Simulation summary

We ran PBEsol on orthorhombic In2SnTeO8 (Cmmm, No. 65) (pressure: 4 GPa) and found that its volume per atom is 12 Å^3/atom.

When rhombohedral ordered Ga0.25Al0.75P0.5As0.5 (R3m, No. 160) is calculated with HSE06, the volume per atom is 22 Å^3/atom.

We ran PBEsol on tetragonal AlBN2 (P-4m2, No. 115) and found that its volume per atom is 8 Å^3/atom.

When tetragonal YBiO2I2 (P4mm, No. 99) (ε_biax = +2% in the (001) plane) is calculated with HSE06+D3(BJ), the volume per atom is 23 Å^3/atom.